Computed values

crystal  symmetry  system  functional  remark  result
Cu2ZnAlSe4  I-42m  Si substituting for Al, 1 in 4  DFT (LDA)  -  average DOS within approximately ±0.4 eV of the Fermi level 0.441 states/eV per atom
C15 HfFe2  Fd-3m  -  SCAN  -  average DOS within approximately ±0.4 eV of the Fermi level 0.528 states/eV per atom; spin polarisation near the Fermi level -8.32 %; largest local spin magnetic moment μ_spin 2.232 μ_B
Ni3CuAl6  P3m1  -  HSE12s  -  average DOS within approximately ±0.4 eV of the Fermi level 0.179 states/eV per atom
IrRhCoCu  P3m1  Mn atom occupying a Co lattice site (MnCo), site fraction 1/9  DFT (r2SCAN)  -  average DOS within approximately ±0.4 eV of the Fermi level 0.784 states/eV per atom; spin polarisation near the Fermi level -3.31 %; net magnetic moment of the simulation cell (spin only) 28.83 μ_B; largest local spin magnetic moment μ_spin 3.197 μ_B
La2Cu3AuAs4  P-4m2  neutral As-on-Cu antisite (4-fold site), 40-atom cell  vdW-DF2  -  average DOS within approximately ±0.4 eV of the Fermi level 0.324 states/eV per atom
Fe2CoSn3  Cmmm  Pd atom occupying a Co lattice site (PdCo), site fraction 1/6  DFT (PBEsol)  -  average DOS within approximately ±0.4 eV of the Fermi level 0.849 states/eV per atom; spin polarisation near the Fermi level -39.20 %; net magnetic moment of the simulation cell (spin only) 14.65 μ_B; largest local spin magnetic moment μ_spin 1.529 μ_B
Co2Cu2Al3  Cm  -  DFT (PBEsol)  -  average DOS within approximately ±0.4 eV of the Fermi level 0.581 states/eV per atom; spin polarisation near the Fermi level -33.07 %; largest local spin magnetic moment μ_spin 0.861 μ_B
BaPtAl6  P4/mmm  neutral missing Al atom (VAl) (9-fold site), periodic cell with 32 atoms  mBEEF  -  average DOS within approximately ±0.4 eV of the Fermi level 0.335 states/eV per atom
ordered HfMo0.5W0.5S2Te2  Cm  -  DFT (LDA)  -  average DOS within approximately ±0.4 eV of the Fermi level 0.436 states/eV per atom
Hf2TiNi4Si4  Immm  neutral missing Hf atom (VHf), periodic cell with 33 atoms  DFT (LDA)  -  average DOS within approximately ±0.4 eV of the Fermi level 0.548 states/eV per atom
ordered Sn0.25Si1.25Ge0.5C  Pmm2  -  DFT (PBEsol)  -  average DOS within approximately ±0.4 eV of the Fermi level 0.153 states/eV per atom
Y2PdAg  P4/mmm  neutral Y vacancy, 32-atom cell  r2SCAN+SOC  -  average DOS within approximately ±0.4 eV of the Fermi level 0.676 states/eV per atom
BaTi4O6  P4/mmm  Hf atom occupying a Ti lattice site (HfTi) (4-fold site), site fraction 1/12  DFT (PBEsol)  -  average DOS within approximately ±0.4 eV of the Fermi level 0.420 states/eV per atom
Ir5GaAl4  P4/mmm  neutral Al vacancy (site 2 of 2), 40-atom cell  r2SCAN+SOC  -  average DOS within approximately ±0.4 eV of the Fermi level 0.142 states/eV per atom
ScNbAs  P4/nmm  Zr atom occupying a Sc lattice site (ZrSc), site fraction 1/8  DFT (r2SCAN)  -  average DOS within approximately ±0.4 eV of the Fermi level 0.523 states/eV per atom
YPdAl5  P4/mmm  -  HSEsol  -  average DOS within approximately ±0.4 eV of the Fermi level 0.255 states/eV per atom
MoP2  Cmc21  As atom occupying a Mo lattice site (AsMo), with 8.33% arsenic  DFT (PBEsol)  -  average DOS within approximately ±0.4 eV of the Fermi level 0.211 states/eV per atom
ordered Mg0.75Cd1.25Si  P-43m  -  WC  -  average DOS within approximately ±0.4 eV of the Fermi level 0.165 states/eV per atom
W3P  I-42m  -  AM05  -  average DOS within approximately ±0.4 eV of the Fermi level 0.586 states/eV per atom
ordered InP0.25As0.75  R-3m  neutral missing P atom (VP), periodic cell with 32 atoms  hybrid DFT (HSE06)  -  average DOS within approximately ±0.4 eV of the Fermi level 0.322 states/eV per atom
D019 Fe3Sn  -  Zn atom occupying a Fe lattice site (ZnFe), site fraction 1/18  vdW-DF-cx  -  average DOS within approximately ±0.4 eV of the Fermi level 0.758 states/eV per atom; spin polarisation near the Fermi level -25.91 %; net magnetic moment of the simulation cell (spin only) 40.26 μ_B; largest local spin magnetic moment μ_spin 2.438 μ_B
BaPdP  P-6m2  neutral Ba-on-Pd antisite, 24-atom cell  MVS  doubtful  average DOS within approximately ±0.4 eV of the Fermi level 0.332 states/eV per atom
YbHg  Pm-3m  -  DFT (r2SCAN)  doubtful: the average over energy may be far from the value at the Fermi level itself, and can even change the other way  average DOS within approximately ±0.4 eV of the Fermi level 4.989 states/eV per atom
Ni7Sn  P-6m2  Au substituting for Ni (site 1 of 3), 1 in 21  DFT (PBEsol)  -  average DOS within approximately ±0.4 eV of the Fermi level 1.438 states/eV per atom; spin polarisation near the Fermi level -32.49 %; net magnetic moment of the simulation cell (spin only) 5.941 μ_B; largest local spin magnetic moment μ_spin 0.567 μ_B